First-principles data

La4Al2O9 (P21/c, monoclinic), substitutional Cl impurity at the O site (Cl_O), site 4e at 0.43 0 0.11, in the growth that favours it most by r2SCAN with HSE06 band edges (remark: further charges may be stable) -> formation energy with Fermi level in mid gap 0.19 eV
Cs2Li3I5(001) surface (C2/m, monoclinic), outermost layer a half layer of I, subsurface I and Li, from the bulk band edges by r2SCAN+rVV10 -> ionization energy 7.05 eV